Computed values

crystal  space group  case  functional  remark  result
Mg$_4$Pt$_5$Cu  P4/mmm, tetragonal  -  PBEsol  doubtful  near-Fermi-level density of states (DOS, window half-width ≈ 0.4 eV) 0.278 states/eV per atom
Y$_6$Te$_3$Se$_2$  C2/m, monoclinic  neutral $\mathrm{V_{Se}}$ center, periodic cell with 33 atoms  PBEsol  -  near-Fermi-level density of states (DOS, window half-width ≈ 0.4 eV) 0.664 states/eV per atom
HfZrSbAs  P-3m1  neutral As vacancy (next to 6 Hf), 32-atom cell  optB88-vdW  -  near-Fermi-level density of states (DOS, window half-width ≈ 0.4 eV) 0.492 states/eV per atom
L12 TiCo$_3$  -  $\mathrm{Au_{Co}}$ center, 1-in-24 replacement  MVS  doubtful  near-Fermi-level density of states (DOS, window half-width ≈ 0.4 eV) 0.829 states/eV per atom; spin polarization near E$_F$ -91.51 %; net spin magnetic moment per cell 19.9 μB; maximum site-projected spin moment 1.293 μB
AgS$_2$  Pa$\bar{3}$, cubic  neutral $\mathrm{V_{S}}$ center, periodic cell with 24 atoms  LDA  -  near-Fermi-level density of states (DOS, window half-width ≈ 0.4 eV) 0.460 states/eV per atom
Ru$_2$Si  Pnma, orthorhombic  $\mathrm{Cd_{Ru}}$ center (site 2 of 2), 1-in-16 replacement  PBEsol  -  near-Fermi-level density of states (DOS, window half-width ≈ 0.4 eV) 0.755 states/eV per atom
Y$_8$SiAs$_4$S$_3$  R$\bar{3}$m, rhombohedral  -  r²SCAN  -  near-Fermi-level density of states (DOS, window half-width ≈ 0.4 eV) 0.224 states/eV per atom
RuNi3Si4  R3  Ge substituting for Si (next to 6 Ni, 1 Ru and 6 Si), 1 in 16  PBEsol  -  near-Fermi-level density of states (DOS, window half-width ≈ 0.4 eV) 0.314 states/eV per atom
Pt4Sn  C2/c  neutral Pt-on-Sn antisite, 30-atom cell  r²SCAN  -  near-Fermi-level density of states (DOS, window half-width ≈ 0.4 eV) 0.690 states/eV per atom
BaEuCu$_2$Ga$_4$  Amm2, orthorhombic  -  HSE06  -  near-Fermi-level density of states (DOS, window half-width ≈ 0.4 eV) 0.362 states/eV per atom; spin polarization near E$_F$ 1.88 %; maximum site-projected spin moment 6.996 μB; BaCuGa$_2$–EuCuGa$_2$ mixing energy (Cmcm endmembers as reference) 15.48 meV per atom
SrRh$_2$SiGe  Cmme, orthorhombic  $\mathrm{Sb_{Si}}$ center, 1-in-6 replacement  HSE12s  -  near-Fermi-level density of states (DOS, window half-width ≈ 0.4 eV) 0.389 states/eV per atom
CoNi$_7$  P$\bar{6}$m2, hexagonal  neutral $\mathrm{Co_{Ni}}$ center (site 3 of 3), periodic cell with 24 atoms  r2SCAN+rVV10  -  near-Fermi-level density of states (DOS, window half-width ≈ 0.4 eV) 1.273 states/eV per atom; spin polarization near E$_F$ -78.31 %; net spin magnetic moment per cell 22.37 μB; maximum site-projected spin moment 2.057 μB